tetragonal CuZrGe2 (#129) was studied in r2SCAN, where its ΔEf equals -0.5 eV per atom.

Within r2SCAN, LiAuO2 (I4122) is found to have an elastic shear modulus of 27 GPa and a modulus of elasticity of 75 GPa.

LaYB8 (Cmmm) was studied in PBE, where its D_calc equals 4.89 g/cm³, its formation energy ΔEcp relative to the most competing phases equals 6 meV per atom, its atomization energy per atom equals 6.42 eV per atom and its Fermi-level density of states equals 0.11 per eV per atom.

Within r2SCAN, cubic AuSr2As (#225) is found to have a D_calc of 6.74 g/cm³, a formation energy ΔEcp relative to the most competing phases of 41 meV per atom and an atomization energy per atom of 3.58 eV per atom.

Within r2SCAN+rVV10, cubic TlKCs2Cl6 (#225) is found to have a volume per atom of 33 Å³ per atom.

Ti2Ni3Al (P-3m1) was studied in PBE, where its elastic shear modulus equals 53.7 GPa and its modulus of elasticity equals 145 GPa.

Within r2SCAN, orthorhombic NiCu2O3 (#59) is found to have a site magnetic moment (max.) of 1.57 μB, a μ_0M_s of 0.00 T and a magnetic energy difference ΔE = E_other − EFM (lowest-energy other order) of -105 meV per magnetic atom.

Within r2SCAN, orthorhombic BeNiSc (#63) is found to have an incompressibility of 123 GPa.

Rb2K2AuBi (P-6m2) was studied in r2SCAN+rVV10, where its incompressibility equals 14 GPa.

Within r2SCAN, Li2PdPb (F-43m) is found to have a net magnetic moment μ of 0.0 μB per atom.

Within r2SCAN+U, tetragonal FeCo2Sb3O12 (#109) is found to have a site magnetic moment (max.) of 3.98 μB, a μ_0M_s of 0.00 T and a magnetic energy difference ΔE = E_other − EFM (lowest-energy other order) of -109 meV per magnetic atom.

Within r2SCAN+rVV10, CsCrICl2 (Pnma) is found to have a net magnetic moment μ of 0.0 μB per atom.

cesium silver indium chloride double perovskite was studied in r2SCAN+rVV10, where its net magnetic moment μ equals 0.0 μB per atom.

Within r2SCAN, Y12Ni6Pb (Im-3) is found to have a ΔEf of -0.4 eV per atom.

tetragonal Sn4IrNa (#140) was studied in r2SCAN, where its elastic shear modulus equals 27 GPa and its modulus of elasticity equals 63 GPa.

Within r2SCAN+U, Li2MnSnO4 (I-4m2) is found to have a volume per atom of 10 Å³ per atom.